Relaxed structures from a DFT study of interstitial Na at the 90° Shockley partial in Si (Fd-3m)

They can include metastable forms and reference structures, such as a clean host or a free molecule. Learned potentials proposed many of the starting structures, and made any amorphous part.

The defect in the dipole's cell (NaSi576, net moment 1 μB), relaxed in r2SCAN:
577
Lattice="18.8433 -18.9121 -0.0004 21.0148 18.9121 -0.0003 0 0 15.3992" pbc="T T T"
Si 16.467 -12.983 0.038
Si 23.087 -12.993 0.041
Si 18.681 -12.199 0.033
Si 25.259 -12.16 0.035
Si 11.938 -9.835 0.027
Si 7.473 -6.653 0.048
Si 9.705 -5.787 0.043
Si 30.79 3.455 0.019
Si 30.729 5.847 0.033
Si 32.969 6.684 0.039
Si 26.254 9.058 0
Si 28.493 9.86 0.028
Si 15.17 12.172 0.033
Si 21.753 12.214 0.036
Si 17.343 13.004 0.039
Si 23.968 13 0.045
Si 21.015 -16.151 0.094
Si 16.582 -15.342 0.074
Si 9.695 -3.372 0.065
Si 31.781 -2.897 0.124
Si 5.068 -2.747 0.103
Si 35.393 2.762 0.076
Si 8.65 2.897 0.126
Si 4.347 3.568 0.096
Si 17.246 15.356 0.088
Si 23.871 15.36 0.086
Si 19.423 16.164 0.091
Si 37.966 -0.389 0.168
Si 2.488 0.404 0.182
Si 35.717 0.408 0.219
Si 4.744 -0.391 0.254
Si 31.31 -0.626 0.504
Si 9.092 0.618 0.53
Si 28.944 -0.793 1.448
Si 11.359 0.628 1.425
Si 15.738 -0.396 1.695
Si 24.647 0.403 1.712
Si 26.383 -3.625 1.815
Si 13.146 -3.474 1.823
Si 19.895 -3.539 1.833
Si 28.612 -3.039 1.802
Si 15.446 -2.742 1.821
Si 22.129 -2.735 1.826
Si 22.39 -0.384 1.769
Si 17.997 0.397 1.762
Si 18.28 2.745 1.824
Si 24.957 2.746 1.831
Si 11.777 2.909 1.785
Si 27.258 3.486 1.835
Si 13.991 3.595 1.806
Si 20.515 3.553 1.837
Si 14.055 5.934 1.845
Si 21.943 -9.851 1.917
Si 15.306 -9.822 1.925
Si 28.523 -9.798 1.867
Si 24.138 -9.051 1.908
Si 17.536 -9.046 1.916
Si 30.741 -6.79 1.865
Si 17.562 -6.685 1.875
Si 24.148 -6.712 1.87
Si 26.351 -5.955 1.85
Si 13.084 -5.854 1.877
Si 19.793 -5.897 1.869
Na 29.82 1.566 1.87
Si 20.628 5.912 1.872
Si 27.337 5.867 1.885
Si 16.259 6.706 1.869
Si 22.861 6.703 1.881
Si 9.69 6.798 1.861
Si 16.282 9.05 1.908
Si 22.896 9.066 1.918
Si 11.908 9.806 1.868
Si 25.128 9.849 1.929
Si 18.477 9.857 1.918
Si 17.706 -16.142 2.014
Si 19.901 -15.349 2.011
Si 13.117 -12.976 1.975
Si 19.79 -12.995 1.966
Si 15.343 -12.187 1.96
Si 21.986 -12.203 1.96
Si 10.816 -9.023 1.954
Si 10.827 -6.619 1.957
Si 32.919 -5.98 1.965
Si 6.317 -5.885 1.978
Si 32.862 -3.649 2.035
Si 6.245 -3.513 2.015
Si 34.993 -2.759 2.021
Si 8.466 -2.649 2.026
Si 5.444 2.769 2.033
Si 32.111 2.759 2.03
Si 34.301 3.578 2.011
Si 7.571 3.661 2.039
Si 7.511 5.992 1.967
Si 29.595 6.637 1.957
Si 29.609 9.04 1.956
Si 18.441 12.211 1.959
Si 25.105 12.22 1.964
Si 20.639 13.006 1.967
Si 20.536 15.361 2.01
Si 22.733 16.154 2.018
Si 1.419 -0.398 2.1
Si 39.027 0.411 2.093
Si 34.657 -0.407 2.161
Si 5.81 0.422 2.204
Si 32.397 0.342 2.335
Si 8.088 -0.311 2.389
Si 12.372 -0.305 3.42
Si 27.94 0.238 3.489
Si 25.668 -0.415 3.635
Si 14.664 0.405 3.595
Si 25.402 -2.761 3.741
Si 12.023 -2.647 3.74
Si 19.069 -0.399 3.695
Si 21.321 0.41 3.702
Si 14.996 2.748 3.723
Si 10.776 3.758 3.735
Si 18.641 -9.841 3.847
Si 25.227 -9.827 3.838
Si 20.854 -9.051 3.838
Si 27.424 -9.052 3.795
Si 14.172 -9.045 3.847
Si 14.197 -6.665 3.807
Si 20.879 -6.693 3.8
Si 27.424 -6.733 3.781
Si 29.648 -6.067 3.785
Si 16.452 -5.901 3.796
Si 23.091 -5.895 3.792
Si 29.659 -3.764 3.767
Si 16.548 -3.539 3.753
Si 23.183 -3.54 3.758
Si 18.807 -2.75 3.755
Si 28.32 2.653 3.815
Si 21.599 2.761 3.76
Si 17.217 3.541 3.751
Si 23.86 3.551 3.762
Si 17.323 5.898 3.79
Si 23.966 5.913 3.802
Si 10.783 6.062 3.774
Si 13.002 6.739 3.775
Si 19.537 6.702 3.801
Si 26.22 6.679 3.813
Si 13.005 9.058 3.795
Si 19.57 9.061 3.838
Si 26.253 9.06 3.85
Si 15.2 9.837 3.838
Si 21.785 9.854 3.848
Si 21.015 -16.151 3.945
Si 16.583 -15.343 3.939
Si 16.466 -12.983 3.894
Si 23.087 -12.992 3.892
Si 18.68 -12.2 3.886
Si 25.259 -12.16 3.886
Si 11.932 -9.844 3.879
Si 7.473 -6.653 3.898
Si 9.705 -5.787 3.894
Si 9.695 -3.372 3.915
Si 30.751 3.404 3.934
Si 4.346 3.568 3.947
Si 30.718 5.813 3.894
Si 32.957 6.67 3.898
Si 28.493 9.861 3.88
Si 15.169 12.172 3.885
Si 21.753 12.214 3.886
Si 17.342 13.006 3.889
Si 23.968 13 3.894
Si 17.244 15.359 3.941
Si 23.871 15.36 3.936
Si 19.421 16.164 3.942
Si 31.774 -2.859 3.956
Si 5.067 -2.747 3.953
Si 37.955 -0.39 4.023
Si 2.488 0.404 4.033
Si 35.394 2.763 3.966
Si 8.651 2.897 3.976
Si 4.743 -0.391 4.104
Si 35.698 0.404 4.082
Si 31.317 -0.57 4.322
Si 9.092 0.618 4.38
Si 29.057 -0.613 5.319
Si 11.359 0.628 5.275
Si 15.737 -0.397 5.545
Si 22.38 -0.387 5.63
Si 17.996 0.397 5.613
Si 24.632 0.401 5.585
Si 11.778 2.909 5.635
Si 28.524 -9.799 5.718
Si 30.742 -6.795 5.719
Si 17.557 -6.692 5.726
Si 24.163 -6.695 5.721
Si 13.084 -5.854 5.727
Si 19.788 -5.902 5.721
Si 26.369 -5.927 5.702
Si 26.43 -3.589 5.67
Si 13.146 -3.474 5.673
Si 19.89 -3.543 5.685
Si 28.645 -2.899 5.654
Si 15.445 -2.742 5.671
Si 22.123 -2.738 5.681
Si 18.28 2.745 5.674
Si 24.942 2.746 5.689
Si 27.234 3.496 5.734
Si 13.991 3.595 5.656
Si 20.515 3.553 5.688
Si 14.055 5.934 5.696
Si 20.627 5.912 5.722
Si 27.332 5.875 5.737
Si 16.259 6.705 5.719
Si 22.86 6.703 5.731
Si 9.69 6.797 5.711
Si 11.909 9.803 5.72
Si 13.097 -13.014 5.827
Si 19.793 -12.992 5.817
Si 15.324 -12.207 5.812
Si 21.99 -12.198 5.811
Si 15.296 -9.837 5.776
Si 21.95 -9.844 5.768
Si 17.527 -9.054 5.766
Si 10.814 -9.024 5.805
Si 24.145 -9.038 5.759
Si 10.826 -6.62 5.807
Si 32.914 -5.968 5.81
Si 6.317 -5.885 5.828
Si 7.512 5.991 5.817
Si 29.594 6.633 5.811
Si 16.282 9.049 5.758
Si 29.608 9.038 5.806
Si 22.896 9.066 5.768
Si 25.128 9.849 5.779
Si 18.477 9.858 5.767
Si 18.44 12.212 5.808
Si 25.105 12.22 5.814
Si 20.638 13.006 5.816
Si 17.712 -16.14 5.871
Si 19.906 -15.347 5.865
Si 32.85 -3.633 5.873
Si 6.245 -3.513 5.865
Si 34.986 -2.752 5.873
Si 8.466 -2.649 5.876
Si 39.024 0.411 5.944
Si 31.972 2.656 5.882
Si 5.444 2.768 5.882
Si 34.19 3.528 5.863
Si 7.572 3.66 5.888
Si 20.535 15.362 5.86
Si 22.733 16.154 5.867
Si 1.417 -0.398 5.95
Si 34.621 -0.404 6.027
Si 5.811 0.422 6.053
Si 8.089 -0.311 6.238
Si 32.335 0.314 6.204
Si 12.371 -0.305 7.27
Si 28.023 0.307 7.299
Si 14.663 0.404 7.445
Si 19.065 -0.399 7.549
Si 25.733 -0.397 7.473
Si 27.425 -9.05 7.645
Si 20.883 -6.691 7.649
Si 27.427 -6.731 7.63
Si 29.645 -6.054 7.629
Si 16.45 -5.903 7.646
Si 23.097 -5.887 7.641
Si 29.652 -3.749 7.598
Si 16.546 -3.54 7.604
Si 23.196 -3.531 7.606
Si 18.805 -2.751 7.606
Si 25.418 -2.741 7.585
Si 12.023 -2.647 7.59
Si 21.314 0.41 7.558
Si 28.395 2.646 7.613
Si 14.996 2.747 7.572
Si 21.593 2.761 7.613
Si 17.216 3.541 7.601
Si 23.853 3.55 7.62
Si 10.777 3.758 7.585
Si 17.323 5.898 7.639
Si 10.783 6.062 7.624
Si 13.002 6.738 7.625
Si 13.006 9.058 7.646
Si 16.462 -12.988 7.742
Si 23.089 -12.991 7.742
Si 18.676 -12.201 7.735
Si 25.261 -12.158 7.736
Si 11.93 -9.849 7.728
Si 18.641 -9.842 7.696
Si 25.229 -9.825 7.688
Si 14.169 -9.049 7.696
Si 20.855 -9.049 7.688
Si 7.473 -6.654 7.748
Si 14.196 -6.668 7.657
Si 9.704 -5.788 7.744
Si 30.718 5.794 7.743
Si 23.964 5.913 7.653
Si 19.536 6.703 7.651
Si 26.219 6.681 7.668
Si 32.95 6.664 7.745
Si 19.57 9.061 7.687
Si 26.253 9.061 7.701
Si 15.199 9.842 7.685
Si 21.784 9.854 7.697
Si 28.493 9.86 7.73
Si 15.167 12.177 7.73
Si 21.753 12.214 7.736
Si 17.341 13.007 7.738
Si 23.968 13.001 7.744
Si 21.018 -16.151 7.796
Si 16.563 -15.347 7.783
Si 9.695 -3.372 7.764
Si 31.777 -2.878 7.818
Si 5.067 -2.747 7.802
Si 35.367 2.759 7.798
Si 8.652 2.897 7.826
Si 30.728 3.378 7.763
Si 4.349 3.569 7.797
Si 17.241 15.359 7.789
Si 23.871 15.36 7.785
Si 19.419 16.165 7.791
Si 37.951 -0.389 7.872
Si 2.489 0.404 7.882
Si 35.693 0.404 7.931
Si 4.744 -0.391 7.953
Si 31.323 -0.598 8.202
Si 9.093 0.619 8.229
Si 11.359 0.628 9.124
Si 29.061 -0.611 9.151
Si 15.735 -0.397 9.396
Si 24.66 0.402 9.419
Si 26.37 -5.924 9.55
Si 26.433 -3.586 9.515
Si 13.145 -3.475 9.523
Si 19.895 -3.541 9.534
Si 28.647 -2.895 9.495
Si 15.444 -2.742 9.521
Si 22.131 -2.735 9.528
Si 22.399 -0.385 9.472
Si 17.993 0.397 9.465
Si 18.277 2.746 9.525
Si 24.964 2.747 9.532
Si 11.778 2.909 9.484
Si 27.266 3.48 9.535
Si 13.992 3.594 9.505
Si 20.51 3.554 9.539
Si 14.056 5.931 9.545
Si 15.296 -9.838 9.625
Si 21.95 -9.844 9.617
Si 28.524 -9.798 9.567
Si 17.528 -9.054 9.615
Si 24.146 -9.037 9.608
Si 30.74 -6.786 9.564
Si 17.559 -6.692 9.575
Si 24.165 -6.693 9.57
Si 13.083 -5.855 9.577
Si 19.791 -5.9 9.569
Si 20.626 5.913 9.572
Si 27.337 5.861 9.583
Si 16.259 6.707 9.568
Si 22.859 6.704 9.581
Si 9.691 6.798 9.561
Si 16.281 9.052 9.605
Si 22.895 9.067 9.618
Si 11.907 9.809 9.567
Si 18.477 9.858 9.617
Si 25.127 9.851 9.629
Si 17.705 -16.141 9.713
Si 19.901 -15.348 9.71
Si 13.095 -13.017 9.673
Si 19.793 -12.992 9.665
Si 15.322 -12.208 9.66
Si 21.989 -12.198 9.66
Si 10.814 -9.025 9.654
Si 10.826 -6.621 9.656
Si 32.917 -5.975 9.662
Si 6.316 -5.883 9.677
Si 32.858 -3.644 9.729
Si 6.245 -3.512 9.714
Si 34.989 -2.753 9.724
Si 8.466 -2.649 9.725
Si 31.964 2.656 9.718
Si 5.447 2.769 9.732
Si 34.184 3.524 9.708
Si 7.574 3.661 9.738
Si 7.513 5.992 9.667
Si 29.595 6.629 9.655
Si 29.609 9.034 9.655
Si 18.44 12.212 9.657
Si 25.105 12.222 9.664
Si 20.638 13.006 9.666
Si 20.534 15.362 9.709
Si 22.732 16.154 9.717
Si 1.418 -0.398 9.798
Si 39.026 0.412 9.79
Si 34.628 -0.405 9.88
Si 5.811 0.422 9.903
Si 8.089 -0.311 10.088
Si 32.345 0.318 10.064
Si 12.37 -0.305 11.12
Si 28.042 0.304 11.149
Si 25.746 -0.395 11.317
Si 14.662 0.405 11.295
Si 29.652 -3.742 11.444
Si 25.423 -2.739 11.432
Si 12.022 -2.646 11.44
Si 19.071 -0.399 11.395
Si 21.324 0.41 11.4
Si 28.401 2.647 11.441
Si 14.995 2.748 11.424
Si 10.777 3.757 11.435
Si 18.642 -9.841 11.544
Si 25.229 -9.824 11.537
Si 14.17 -9.048 11.545
Si 20.856 -9.047 11.536
Si 27.426 -9.049 11.494
Si 14.197 -6.667 11.506
Si 20.885 -6.689 11.498
Si 27.427 -6.729 11.477
Si 29.646 -6.049 11.477
Si 16.451 -5.902 11.495
Si 23.099 -5.886 11.49
Si 16.547 -3.54 11.452
Si 23.2 -3.529 11.455
Si 18.807 -2.75 11.454
Si 21.598 2.761 11.458
Si 17.215 3.542 11.452
Si 23.859 3.55 11.457
Si 17.322 5.899 11.489
Si 23.966 5.913 11.501
Si 10.783 6.062 11.473
Si 13.002 6.737 11.473
Si 19.536 6.703 11.501
Si 26.221 6.681 11.508
Si 13.007 9.056 11.491
Si 19.569 9.062 11.537
Si 26.253 9.061 11.548
Si 15.201 9.838 11.536
Si 21.784 9.854 11.547
Si 21.018 -16.15 11.642
Si 16.567 -15.346 11.628
Si 16.464 -12.987 11.589
Si 23.089 -12.991 11.59
Si 18.678 -12.2 11.583
Si 25.261 -12.157 11.585
Si 11.931 -9.848 11.577
Si 7.473 -6.651 11.596
Si 9.704 -5.786 11.592
Si 9.694 -3.371 11.614
Si 35.373 2.759 11.639
Si 30.733 3.379 11.607
Si 4.349 3.569 11.645
Si 30.721 5.796 11.588
Si 32.952 6.665 11.591
Si 28.492 9.863 11.575
Si 15.17 12.172 11.581
Si 21.753 12.214 11.585
Si 17.342 13.006 11.589
Si 23.968 13 11.594
Si 17.243 15.358 11.64
Si 23.871 15.36 11.635
Si 19.421 16.164 11.641
Si 31.78 -2.879 11.668
Si 5.068 -2.747 11.652
Si 37.957 -0.389 11.72
Si 2.49 0.405 11.729
Si 8.651 2.896 11.676
Si 4.745 -0.391 11.802
Si 35.703 0.405 11.779
Si 31.337 -0.599 12.058
Si 9.092 0.618 12.079
Si 29.074 -0.609 13.009
Si 11.358 0.628 12.975
Si 15.737 -0.396 13.244
Si 28.647 -2.894 13.345
Si 22.4 -0.386 13.318
Si 17.996 0.397 13.311
Si 24.662 0.4 13.261
Si 11.777 2.909 13.335
Si 27.247 3.495 13.34
Si 28.524 -9.8 13.415
Si 30.744 -6.797 13.405
Si 17.559 -6.691 13.424
Si 24.165 -6.693 13.419
Si 13.084 -5.853 13.426
Si 19.791 -5.9 13.418
Si 26.371 -5.924 13.398
Si 26.433 -3.585 13.364
Si 13.146 -3.473 13.372
Si 19.894 -3.541 13.382
Si 15.445 -2.741 13.37
Si 22.129 -2.735 13.374
Si 18.28 2.746 13.373
Si 24.953 2.746 13.377
Si 13.991 3.596 13.356
Si 20.515 3.553 13.387
Si 14.055 5.934 13.395
Si 20.627 5.912 13.421
Si 27.336 5.874 13.43
Si 16.259 6.706 13.419
Si 22.861 6.703 13.43
Si 9.69 6.797 13.41
Si 11.909 9.801 13.413
Si 13.1 -13.013 13.518
Si 19.794 -12.991 13.514
Si 15.326 -12.206 13.507
Si 21.991 -12.197 13.509
Si 15.298 -9.836 13.474
Si 21.951 -9.843 13.466
Si 17.529 -9.053 13.464
Si 10.816 -9.021 13.502
Si 24.146 -9.037 13.457
Si 10.827 -6.617 13.505
Si 32.918 -5.979 13.512
Si 6.317 -5.885 13.527
Si 34.197 3.527 13.549
Si 7.512 5.991 13.516
Si 29.596 6.643 13.493
Si 16.282 9.05 13.457
Si 29.609 9.045 13.5
Si 22.896 9.066 13.468
Si 25.128 9.849 13.478
Si 18.477 9.857 13.467
Si 18.441 12.211 13.507
Si 25.105 12.22 13.514
Si 20.639 13.005 13.516
Si 17.713 -16.14 13.557
Si 19.906 -15.346 13.557
Si 32.86 -3.647 13.579
Si 6.245 -3.513 13.565
Si 34.99 -2.753 13.574
Si 8.466 -2.649 13.575
Si 1.422 -0.398 13.647
Si 39.032 0.413 13.638
Si 31.984 2.649 13.551
Si 5.444 2.768 13.581
Si 7.572 3.66 13.588
Si 20.537 15.361 13.558
Si 22.734 16.154 13.566
Si 34.636 -0.404 13.724
Si 5.81 0.422 13.753
Si 8.088 -0.311 13.938
Si 32.353 0.309 13.925
Si 12.371 -0.305 14.97
Si 28.031 0.302 14.994
Si 14.664 0.405 15.144
Si 19.07 -0.398 15.242
Si 25.732 -0.392 15.169
Si 21.322 0.41 15.246
Si 28.375 2.7 15.248
Si 27.424 -9.054 15.342
Si 20.883 -6.689 15.347
Si 27.424 -6.735 15.326
Si 29.649 -6.075 15.319
Si 16.454 -5.899 15.344
Si 23.097 -5.888 15.339
Si 29.658 -3.774 15.278
Si 16.549 -3.537 15.301
Si 23.195 -3.53 15.303
Si 18.808 -2.749 15.303
Si 25.417 -2.74 15.278
Si 12.023 -2.647 15.289
Si 14.996 2.748 15.273
Si 21.599 2.761 15.308
Si 17.217 3.541 15.301
Si 23.861 3.55 15.31
Si 10.776 3.758 15.285
Si 17.323 5.898 15.339
Si 10.783 6.063 15.324
Si 13.001 6.739 15.324
Si 13.005 9.059 15.343
Si 18.642 -9.839 15.394
Si 25.227 -9.828 15.386
Si 14.177 -9.04 15.394
Si 20.856 -9.048 15.386
Si 14.2 -6.661 15.355
Si 23.966 5.912 15.351
Si 19.537 6.703 15.351
Si 26.222 6.676 15.362
Si 19.57 9.061 15.388
Si 15.2 9.838 15.386
Si 21.785 9.854 15.397
